1. HfSTe, sheet, +1% biaxial strain in its plane: MACE-MPA-0 (machine-learned potential) minimum optical phonon frequency ω_min at the Γ point (imaginary modes negative) 96.18 1/cm
2. In3Ga3Se5Te in Cm, No. 8: HSEsol calculated band gap 1.09 eV
3. ordered In0.625Ga0.375Se0.75S0.25 in P3m1, No. 156, under uniaxial strain of +1.6% in the [0001] direction: PBE+D3(BJ) volume per atom 27.1 A^3/atom
4. LaBiFe2O6 in R3, No. 146, under biaxial strain of +1.6% in the (0001) plane, other dimensions fixed: r²SCAN average nearest-neighbor distance ⟨d_NN⟩ 2.063 Å, shortest Bi nearest-neighbour distance 2.314 Å, largest Bi–ligand distance in the first coordination shell 2.474 Å
5. ordered Al0.5Sc0.25In0.25N in P2/m, No. 10: PBE0 calculated band gap 3.76 eV
6. Pd3PtAl3Ge in R3, +1.6% biaxial strain in the (0001) plane: PBEsol volume per atom 14.7 A^3/atom
7. GaB2P3 in Cmc21, No. 36, (100) biaxial strain, ε = -1.2%: PBEsol (remark: doubtful: the gap is so narrow that the bands may be crossed or inverted) calculated smallest direct gap 0.165 eV
8. ordered AlP0.5As0.5 in P3m1, No. 156: GFN1-xTB (tight binding) Hill shear modulus 32.45 GPa, aggregate Young's modulus Y (VRH) 84.09 GPa, second-order elastic constant C11 120.0 GPa, second-order elastic constant C12 46.74 GPa, second-order elastic constant C13 38.81 GPa, second-order elastic constant C33 128.4 GPa
9. RuCuAl12 in Amm2: PBEsol density of electronic states g(E) within roughly 0.4 eV on either side of the Fermi level 0.416 states/eV per atom
10. Zn4S2SeTe in Pmm2, -3% biaxial strain in the (010) plane: PBEsol minimum optical phonon frequency ω_min at the Γ point (imaginary modes negative) 38.79 1/cm
11. Fe13Sn3 in Pm-3m, No. 221: PBEsol cell length a 5.854 Å, theoretical density 8.959 g/cm3, average nearest-neighbor distance ⟨d_NN⟩ 2.466 Å, shortest Sn nearest-neighbour distance 2.585 Å, largest Sn–ligand distance in the first coordination shell 2.585 Å
12. SrPbHf2O6 in P4/mmm, No. 123: optB88-vdW volume per atom 14.3 A^3/atom